Simulation summary

## YFeW2O8 (P-1)
r2SCAN+U results
electrons per atom (filled shells, O 2p): 4.9
band centre from the valence band top (filled shells, O 2p): -5.11 eV

## Mg₄NiPt₂ (R-3m)
r2SCAN results
mean Bader charge (Mg): 1.57 e
mean Bader charge (Ni): -0.72 e
mean Bader charge (Pt): -2.78 e